orthorhombic InAu<sub>2</sub>Bi [Pmmn, No. 59], Cd-for-In substitution, 1 in 8 by DFT-PBEsol => substitution energy 0.28 eV
triclinic Pt<sub>3</sub>Ge<sub>2</sub>Si<sub>2</sub> [P-1, No. 2], In-for-Ge substitution, 1 in 10 by DFT (r2SCAN) => substitution energy 0.23 eV
trirutile-type MgBi<sub>2</sub>O<sub>6</sub>, Sb-for-Bi substitution, 1 in 8 by r2SCAN+D3(BJ)-ATM => substitution energy -2.44 eV
tetragonal CsK<sub>4</sub>CuO<sub>2</sub>Se [P4/mmm, No. 123], As-for-O substitution, 1 in 8 by DFT (LDA) (remark: doubtful: it includes the strain energy of another functional's geometry) => substitution energy 4.58 eV